Calculated properties

compound & symmetry & system & functional & remark & result \\
\hline
(100)-oriented Ca$_2$Rh$_2$Sb surface & #15 & 14.4 Å thick layer & HISS & - & WF 3.2 eV \\
(010)-oriented Cd$_5$S$_2$Se$_2$Te surface & #8 & 6.4 Å thick layer & HISS & doubtful: it includes the strain energy of another functional's geometry & surface energy 0.4 J/m^2 \\